According to HSE06, a Si dangling bond backed by two Si and one Ge near the interface of the HfO<sub>2</sub>/SiO<sub>2</sub> stack on Si<sub>0.75</sub>Ge<sub>0.25</sub>(001) strained to Si (0.4 Å into the Si0.75Ge0.25 from interface 1, the upper (001) face of Si0.75Ge0.25 against SiO2, total charge 0, reaction: Si-H + H′2 → Si-H′ + HH′) (remark: one path at one site in one model; this method missed its lab check) has an initial-state energy relative to the isolated neutral passivated site and gas-phase H<sub>2</sub> of -0.20 eV and a final-state energy E<sub>FS</sub> measured from the neutral passivated site and gas-phase H<sub>2</sub> at infinite separation of 0.15 eV.